Calculated properties

Within HSE06 on r2SCAN+rVV10 geometries, hexagonal wurtzite Al0.67Sc0.33N with a cation-site Ca fraction of 4.17% and an anion-site O fraction of 4.17% (zero stress, single Al30Sc16Ca2N46O2 SQS, lowest-energy unconstrained switching path found, 48 f.u. reversed) (remark: not checked against measurements) is found to have a polarization switching barrier of 61.6 meV per formula unit. Within PBE0-D3(BJ)//ωB97X-D3(BJ), the gas-phase dissociative electron attachment e⁻ + In(O)Me → InO⁻ + CH3 (remark: not checked against measurements) is found to have a thermodynamic threshold (T = 0 K) of 0.08 eV. Within r2SCAN + a Boltzmann size-effect model, B2 PdCu (Pm-3m) ((111) top surface, current along [10-1], single crystal with fully diffuse surfaces) (remark: not checked against measurements; its bulk resistivity comes from a calculation that missed its lab check) is found to have a thin-film resistivity at 295 K and 5 nm thickness of 13.6 μΩ·cm, a thin-film resistivity at 295 K and 10 nm thickness of 8.87 μΩ·cm and a thin-film resistivity at 295 K and 20 nm thickness of 6.29 μΩ·cm. SiH3N(C(CH3)(NCH(CH3)2))(CH(CH3)2) adsorbed on Ni-terminated δ-Ni2Si(100) (axes b < a < c) was studied in rev-vdW-DF2, where its change in zero-point vibrational energy (ZPVE) upon adsorption equals -0.04 eV, its net Bader charge of the adsorbate equals 0.00 e, its ΔWF on adsorption, 1.57 nm² per adsorbate equals -0.93 eV and its maximum harmonic vibrational wavenumber of the adsorbate equals 3045 cm⁻¹. N on C's site next to interstitial H in 4H-SiC (P63mc) (4H polytype, charge +1, spin 1/2, on the quasi-cubic site of C, about Cs symmetry, nucleus: H with 3 Si at 1.92 to 2.00 Å and 3 C at 2.06 to 2.12 Å, part of the defect and with the most spin) was studied in HSE06 hybrid DFT (remark: this charge is never the stable one), where its eigenvalue of A(¹H) closest to zero equals 999 MHz, its ¹H principal hyperfine coupling constant (intermediate in magnitude) equals 1001 MHz and its strongest principal component of the ¹H hyperfine interaction equals 1008 MHz. Within RPBE//rev-vdW-DF2, CH3CH2C_ads → CH3CHC_ads + H_ads on silicon-terminated TaSi2(10-12) (remark: not checked against measurements) is found to have a ΔE_rxn (species adsorbed separately) of 0.27 eV. a Pbcn ZrO2 (100) slab in vacuum (4 cation layers) (hkl relative to a 5.0 Å × 5.6 Å × 5.2 Å cell, unpassivated) was studied in HSE06 on r2SCAN+rVV10 geometries (remark: not checked against measurements; the Pbcn crystal isn't quite a minimum; the film left that phase as it relaxed, and what it became depends on the search), where its surface excess energy per unit area relative to the parent crystal, averaged over both sides equals 1.487 J/m2, its energy with respect to the bulk monoclinic (P21/c) phase equals 787.6 meV per cation and its magnitude of the vacuum-level offset between the two faces equals 0.00 eV. Within rev-vdW-DF2, SiH2I2 on clean Ru(0001) (coverage 0.99 per nm², reacted: split into Si (on Ru), 2 × H (on Ru) and 2 × I (on Ru), 2 Si-H and 2 I-Si bonds opened) is found to have a shortest Si_ads–Ru_surf bond distance of 2.33 Å. An O atom (neighbours Ga at 1.95 Å (which has 4 O), In at 2.12 Å (4 O), In at 2.18 Å (5 O), In at 2.41 Å (4 O); 2.93 Å from the defect) at an O vacancy (charge +1; the missing O was bonded to 2 In and 1 Ga; nearest metals In at 2.1 Å, In at 2.2 Å, Ga at 3.0 Å, In at 3.2 Å and Ga at 3.5 Å) in a-InGaZnO4 was studied in LAK on r2SCAN geometries (remark: not checked against measurements; a learned potential made the glass; it may ionize in a larger cell; this form is never the stable one in HSE06), where its isotropic component of the ¹⁷O hyperfine tensor equals -142 MHz, its ¹⁷O hyperfine tensor eigenvalue closest to zero equals -128 MHz, its principal ¹⁷O hyperfine coupling constant of intermediate magnitude equals -129 MHz and its principal value of A(¹⁷O) with the largest magnitude equals -168 MHz. Within B2GP-PLYP-D3(BJ)//ωB97X-D3(BJ), the gas-phase dissociation Ru(OMe)3 → Ru(OMe)2 + OCH3 (remark: not checked against measurements) is found to have a D_0 of 2.91 eV. Within DD-PBE0, interstitial O in amorphous Ga-Zn oxide (Ga:Zn = 1:5) (Fermi level at the conduction band minimum, against ½O2) (remark: a learned potential made the glass; not checked against measurements, and a related check on crystals missed) is found to have a σ(E_f) over sites, q = 0 of 0.14 eV and a σ(E_f) over sites, q = -2 of 0.20 eV. Within rev-vdW-DF2, CN on (010)-oriented ScSi with a mixed Sc/Si terminating layer (crystal axes chosen so that c < a < b) (remark: the program warned about an electronic state) is found to have a smallest bond length between C of the adsorbate and Sc of the surface of 2.36 Å, a smallest bond length between N of the adsorbate and Sc of the surface of 2.25 Å and a d(C–N) in the adsorbate of 1.18 Å. A surface Ru atom (bonded to 6 Al and 4 Ru, and to C and Pt of the adsorbate; 0.2 Å above the adsorbate-free surface's top heavy atom) beside reacted Pt(MeCp)Me3 (split into C8H12Pt (on Al and Ru), CH3 (on Al and Ru) and H (on Ru)) on clean RuAl(110) surface (θ = 1.00 nm⁻²) was studied in r2SCAN+rVV10 (remark: other products may be lower), where its distance from Ru to its nearest bonded Al neighbour equals 2.56 Å, its longest Ru–Al bond equals 2.76 Å, its minimum Ru–Ru bond length equals 2.95 Å, its longest Ru–Ru bond length equals 3.14 Å, its d(Ru–C_ads) equals 2.33 Å and its d(Ru–Pt_ads) equals 2.74 Å. polar orthorhombic Hf0.5Zr0.5O2 containing Si on 6.25% of cation sites and uncompensated V_O on 1.56% of O sites (zero pressure, one Hf15Zr15Si2O63 SQS) was studied in r2SCAN meta-GGA (remark: not checked against measurements; the polar phase is strongly distorted), where its a lattice parameter equals 5.295 Å, its b lattice parameter equals 5.032 Å and its cell parameter c equals 5.057 Å. Within r2SCAN+rVV10, the reaction SiH3(nBu) → C4H11Si* + H* (by C-H scission; SiH3(nBu) = butylsilane) on bare W(110) slab (lateral cell area: 1.13 nm²) (remark: not checked against measurements) is found to have a ΔE, separated reactants → adsorbed products of -3.52 eV. Within r2SCAN with HSE06 band edges + a polaron self-interaction correction, Na on Ge's site in rutile GeO2 (P42/mnm) (in the growth that favours it most, with chemical potentials relative to the elements of -2.81 eV for Na and -3.25 eV for Ge) (remark: not checked against measurements) is found to have a formation energy at the VBM for charge state -2 of 9.61 eV and a defect formation energy with EF halfway between the VBM and CBM of 5.86 eV.